First-principles data

| Crystal | Space group | Case | Functional | Remark | Average defect scattering rate of 0.5 THz phonons from the force-constant difference alone [ns⁻¹] | Average defect scattering rate of 1 THz phonons from the force-constant difference alone [ns⁻¹] | Average defect scattering rate of 1.5 THz phonons from the force-constant difference alone [ns⁻¹] | Average defect scattering rate of 2 THz phonons from the force-constant difference alone [ns⁻¹] | Average defect scattering rate of 3 THz phonons from the force-constant difference alone [ns⁻¹] | Average defect scattering rate of 4 THz phonons from the force-constant difference alone [ns⁻¹] |
|---|---|---|---|---|---|---|---|---|---|---|
| ZnInGaO4 | R3m | Sn on Zn's site, ordered model, charge +2, no free-carrier scattering, 1e20 defects/cm³ | PBEsol (partly with r²SCAN force constants) + T-matrix and Boltzmann transport | the same calculation in r2SCAN missed its lab check on dopants that give free carriers; the defect's scattering is probably a little low; the real, disordered material conducts heat much less well | 0.013 | 0.18 | 1.0 | 6.9 | 26 | 32 |